DFT results

At the r2SCAN level, bulk InP (F-43m) in which 3.12% of the phosphorus sites are occupied by selenium (impurity density 6.1×10²⁰ cm⁻³) (periodic doping, neutral charge state, lattice vectors held at pristine r2SCAN+rVV10 values, SOC off) (remark: the same calculation in HSE06 missed its lab check) shows a computed change in E_g with doping (host-like valence edge to host-like conduction edge) of -0.022 eV.
According to TASK on r2SCAN geometries, tantalum-doped SnO2 (space group P42/mnm) with 4.17% of the tin substituted (1.1×10²¹ dopant atoms/cm³) (periodic dopants in charge state q = 0, undoped lattice parameters from r2SCAN, w/o SOC) (remark: the same calculation in HSE06 missed its lab check) has a computed change in E_g with doping (host-like valence edge to host-like conduction edge) of 0.108 eV.
At the HSE06 on r2SCAN geometries level, crystalline silicon (Fd-3m) with 7.7×10²⁰ cm⁻³ of bismuth impurities occupying 1.56% of the lattice sites (periodic dopants in charge state q = 0, undoped lattice parameters from r2SCAN, w/o SOC) (remark: this method missed its lab check) shows a computed change in E_g with doping (host-like valence edge to host-like conduction edge) of -0.082 eV.
According to TASK on r2SCAN geometries, hafnium-doped SnO2 (space group P42/mnm) with 4.17% of the tin substituted (1.1×10²¹ dopant atoms/cm³) (periodic dopants in charge state q = 0, undoped lattice parameters from r2SCAN, w/o SOC) (remark: the same calculation in HSE06 missed its lab check) has a computed change in E_g with doping (host-like valence edge to host-like conduction edge) of 0.161 eV.